Computed values

| crystal | space group | theory | result |
|---|---|---|---|
| Sc3Mg3Ag2 | Pmmm | r2SCAN meta-GGA | cell volume per atom 20.8 Å^3/atom |
| CuTa2Te4 | #6 | r2SCAN meta-GGA | C_abs/V of a small sphere in water (400–700 nm) 9.4 μm²/μm³; C_abs/V of a small sphere in water (700–1350 nm) 7.5 μm²/μm³ |
| hydrazinium pentazolate | #14 | r2SCAN+rVV10 | 2p orbital population per N atom (occupied states) 3.4; centroid of the occupied N 2p PDOS (E_VBM = 0) -3.85 eV; 1s orbital population per H atom (occupied states) 0.5; centroid of the occupied H 1s PDOS (E_VBM = 0) -6.26 eV |
| Zr3Pt4Si4 | #71 | r2SCAN meta-GGA | electronic density of states N(EF) with SO coupling 0.18 per eV per atom; E_coh with spin-orbit coupling 6.17 eV atom⁻¹ |